Calculated properties

Compound & Space group & Case & Method & Remark & Result \\
\hline
bare Ir(111) & - & Si atom (in C3H9Si; bonded to 3 C, and to Ir of the surface) of the adsorbed product of the step SiHMe3 → SiMe3* + H*, coverage 0.98 per nm² & r2SCAN ΔSCF on r2SCAN+rVV10 geometries & not checked against measurements; the product may have lower forms & core-level Si 2p3/2 binding-energy shift (relative to Si bonded to H and 3 C in gaseous SiHMe3, after adding the adsorbate-free surface's work function) -1.60 eV; initial-state part of the Si 2p3/2 shift (relative to Si bonded to H and 3 C in gaseous SiHMe3, after adding the adsorbate-free surface's work function) 1.02 eV; final-state (screening) part of the Si 2p3/2 shift (relative to Si bonded to H and 3 C in gaseous SiHMe3, after adding the adsorbate-free surface's work function) -2.62 eV \\
single O$_2$ molecule on a free-standing nanoporous h-BN monolayer (one N and its three nearest neighbours removed, 6 pore-edge atoms substituted by O) & - & - & transition-state theory on RPBE-D3(0) on r2SCAN+rVV10 geometries & not checked against measurements; rough, by a factor of ten or more; no tunnelling & log10 of the permeation rate per pore in s⁻¹ from the gas at 1 bar and 25 °C -9.3; log10 of the permeation rate per pore in s⁻¹ from the gas at 1 bar and 400 °C -1.4 \\
amorphous Al$_2$O$_3$ (7.2 OH per nm²) with Mo(NtBu)2(NMe2)2 chemisorbed at a surface O-H site as O-Mo(NtBu)2(NMe2)* after loss of one dimethylamine molecule & - & reaction Mo(NtBu)2(NMe2)* + H2 → MoH(NtBu)2* + HNMe2, A = 2.22 nm², P = 10 Pa & transition-state theory on optB88-vdW//r2SCAN+rVV10 & not checked against measurements; one patch of a glass that a learned potential made; the precursor's own reaction is doubtful; the slab has a lower form & log10 of the net turnover frequency in s⁻¹ at 150 °C, neglecting competing reactions -13.1; log10 of the net turnover frequency in s⁻¹ at 250 °C, neglecting competing reactions -10.1; log10 of the net turnover frequency in s⁻¹ at 350 °C, neglecting competing reactions -8.1; log10 of the net turnover frequency in s⁻¹ at 450 °C, neglecting competing reactions -6.6 \\
amorphous multicomponent oxide with In, Ga and Zn cations in a mole ratio of 5:1:6 & - & 36 Zn atoms, quenched structure 4, no defects & r²SCAN & such values missed their lab check; a learned potential made the glass & all-site mean magnitude of C_Q (eQV_zz/h) for ⁶⁷Zn 20.1 MHz; mean absolute ⁶⁷Zn quadrupolar coupling constant C_Q over the 28 sites coordinated by 4 O atoms 20.5 MHz; mean absolute ⁶⁷Zn quadrupolar coupling constant C_Q over the 8 sites coordinated by 5 O atoms 18.6 MHz \\
amorphous multicomponent oxide with In, Ga and Zn cations in a mole ratio of 2:1:1 & - & In atom (bonded to 5 O; 2.90 Å from the defect) at interstitial H (charge +1; as a hydroxyl; nearest metals Ga at 2.5 Å, In at 2.6 Å, In at 2.6 Å, Zn at 2.8 Å and In at 2.9 Å) & LAK on r2SCAN geometries & such values missed their lab check, which had only other elements; a learned potential made the glass & ¹¹⁵In NQCC (C_Q) 155 MHz \\
NH$_3$ + F → NH$_2$ + HF reaction with all species adsorbed on Cu(111) & - & - & rev-vdW-DF2 & this method missed its lab check; the top lies below the separated reactants or products & activation energy relative to the separately adsorbed reactants 0.72 eV \\
GaH⁻ formation by gas-phase elimination of atomic H from GaH$_2$⁻ & - & - & ωB97M-V//ωB97X-D3(BJ) & not checked against measurements & reaction energy for dissociation at 0 K 2.75 eV \\
P_Cu in CuAl$_2$(001) (θ phase, Al-terminated, site depth 3.5 Å) & - & - & r2SCAN+rVV10 on rescaled rev-vdW-DF2 geometries & the same calculation in rev-vdW-DF2 missed its lab check on pure metals & substitutional impurity formation energy (μ_P set by gaseous PH$_3$ minus 3/2 H$_2$, μ_Cu by bulk solid Cu) 1.16 eV \\
second intermediate in the aqueous cleavage of the Si-O bond of SiF3-OSiH3 (a cluster model of SiO2) by F⁻ with NH4⁺ & - & 3 further explicit waters, etchant at 1 mol/L, its parts already together, associative path; at this point: adduct & ωB97M-V/SMD//B3LYP-D4 & - & Wiberg index of the scissile Si–O bond to the leaving group 0.55; central Si atomic charge (IAO) 1.97 e; IAO charge q(O) of the leaving atom -1.02 e \\
amorphous InGaZnO$_4$ & - & In atom (bonded to 5 O; 3.83 Å from the defect) at interstitial H (charge -1; as a hydroxyl; nearest metals Zn at 2.4 Å, Ga at 2.4 Å, Zn at 2.7 Å, In at 3.1 Å and In at 3.3 Å) & r²SCAN & not checked against measurements; a learned potential made the glass; metals trap two of the electrons, and in HSE06 such forms are almost never as stable as charge +1; includes a lasting rearrangement of the glass; without the cell's charged background, about 0.2 eV higher per unit of positive charge; with the core hole its sign may differ & initial-state indium 1s core-electron binding energy minus its mean value in the film without defects 0.29 eV; initial-state In 1s core-level binding energy shift relative to the same atom in the defect-free structure 0.19 eV \\
the reaction AlH3(N(CH3)3)* → AlH3* + N(CH3)3* on Al-terminated Al3Ta(110) & - & - & RPBE//rev-vdW-DF2 & this method puts whole depositions too far uphill & surface reaction energy ΔE, each adsorbate in its own cell -0.22 eV \\
freestanding (210)-oriented brookite (Pbca) TiO$_2$ film 3 cation layers thick & - & indices based on a 9.2 × 5.4 × 5.1 Å unit cell, bare surfaces & r2SCAN+rVV10 & not checked against measurements & mean interplanar spacing of cation planes 1 and 2 over both film surfaces, indexed from each surface inwards 3.491 Å \\
one Li atom on a free-standing trigonal-prismatic (1H) MoSe$_2$ monolayer missing one Se atom from its upper face & - & - & r2SCAN+rVV10 & not checked against measurements; the top is a crossing of two electronic states & E$_b$(top→bottom) through the sheet, referenced to the landing site 3.65 eV; E$_a$ for penetration of the sheet from below, from the landing site 3.34 eV \\
bare W(110) & - & reaction AlMe3 → AlMe2* + Me* (AlMe3 = trimethylaluminium) at a full inhibitor layer of (dimethylamino)trimethylsilane (bound by SiMe3(NMe2) → SiC5H14N* + ½ H2; 2.0 per nm²), 1.48 nm² cell, gas at 10 Pa & transition-state theory on optB88-vdW//r2SCAN+rVV10 & not checked against measurements; with estimated vibrations & log10 of the forward rate per site in s⁻¹ at 250 °C, ignoring the reverse reaction 4.4 \\
Al,Ta-codoped polar orthorhombic Hf$_{0.5}$Zr$_{0.5}$O$_2$ (Pca2₁) with 12.5% Al and 12.5% Ta on the cation sites & - & zero stress, single Hf$_{12}$Zr$_{12}$Al$_4$Ta$_4$O$_{64}$ SQS, homogeneous polarization switching via Pbcm, O ions crossing the cation planes & LDA & not checked against measurements & switching barrier E$_b$ 130.5 meV per formula unit; energy of the switched state relative to the initial state, with the dopant sites unchanged 3.1 meV per formula unit; spontaneous polarisation along c, taken as half the switched charge 77.4 μC/cm² \\
scandium-doped wurtzite GaN (25% of cation sites) & - & (0001) film, ε$_{xx}$ = ε$_{yy}$ = -3%, single SQS cell (Ga$_{36}$Sc$_{12}$N$_{48}$), single ferroelectric domain & r²SCAN & not checked against measurements & e$_{33}$ 0.66 C/m²; e$_{31}$ -0.66 C/m²; e$_{15}$ -0.44 C/m²; effective e$_{31}$ of a clamped film -0.91 C/m² \\
180° domain wall on the (10$\bar{1}$0) plane in wurtzite Al$_{0.926}$Mg$_{0.037}$Ti$_{0.037}$N & - & zigzag IDB*, single disorder realization, 216 sites & HSE06 on r2SCAN+rVV10 geometries & not checked against measurements & DW energy 225 mJ/m²; mean DW migration barrier, planar wall, per step 476 mJ/m² \\
amorphous In2O3 & - & O atom (bonded to 4 In; 3.23 Å from the defect) at an O vacancy holding two H (charge 0; as two H on metals; the missing O was bonded to 4 In; nearest metals In at 2.0 Å, In at 2.2 Å, In at 2.3 Å, In at 2.6 Å and In at 3.7 Å) & HSE06 on r2SCAN geometries & such values missed their lab check; a learned potential made the glass & ¹⁷O C_Q -2.89 MHz \\
the aqueous cleavage of the Si-Si bond of SiH3-SiH3 (a cluster model of silicon) by water (helped by HF) & - & 3 further explicit waters, etchant at 1 mol/L, direct path with no adduct & LC-ωPBE-D3(BJ)/SMD//B3LYP-D4 & this method missed its lab check & overall free-energy barrier ΔG‡ (25 °C, largest climb from the reactants or any earlier minimum) 150.4 kJ mol⁻¹; log10 of the Eyring rate constant per bond (s⁻¹) at 25 °C and 1 M etchant -13.6 \\
cristobalite-like GeSe2 & I-42d & Sn on Ge's site & r2SCAN+rVV10 with HSE06 band edges & - & charge-state transition level (0/2−) referenced to the VBM 2.01 eV; charge-state transition level (0/2−) under the CBM 0.36 eV \\
amorphous In-Ga-Zn oxide (In:Ga:Zn = 4:2:3) & - & In atom (bonded to 6 O; to 5 O without the defect; 2.05 Å from the defect) at an O vacancy (charge +2; the missing O was bonded to 3 In and 1 Ga; nearest metals In at 2.0 Å, In at 2.4 Å, In at 2.7 Å, Ga at 2.9 Å and In at 3.2 Å) & r²SCAN & such values missed their lab check, which had only other elements; a learned potential made the glass; the sign means little, as η is near 1 & ¹¹⁵In NQCC (C_Q) -171 MHz; quadrupolar asymmetry parameter η$_Q$ 0.97 \\
beta-trisilicon tetranitride & - & Sc incorporated on the Si sublattice, in the q = -1 charge state & PBEsol & its small supercell probably lowers the symmetry & distance between Sc and its 3 nearest N neighbours 1.98 Å; stretching force constant between scandium and each of its 3 nearest nitrogen atoms 13.8 eV/Å²; d(Sc–N) for the 4th nearest N atom 2.00 Å; Sc–N stretching force constant for the 4th nearest N atom 12.2 eV/Å² \\
CsCl-type IrLu & - & at the r2SCAN equilibrium geometry & LAK + Boltzmann transport with a constant mean free path & not checked against measurements & transverse orbital magnetoresistance ratio averaged over three axes for field times mean free path of 100 T nm 5.7 %; transverse orbital magnetoresistance ratio averaged over three axes for field times mean free path of 1000 T nm 100 %; longitudinal Lorentz-force magnetoresistance Δρ/ρ$_0$ (three-axis mean, B × mean free path = 100 T nm) 0.38 %; longitudinal Lorentz-force magnetoresistance Δρ/ρ$_0$ (three-axis mean, B × mean free path = 1000 T nm) 2.2 % \\
gas-phase dissociative ionization e⁻ + PhOMe → Ph + OCH3⁺ (rearranged) + 2 e⁻ & - & parent molecule: anisole & r2SCAN-D4//ωB97X-D3(BJ) & - & E$_{th}$ (thermochemical, 0 K) 11.42 eV \\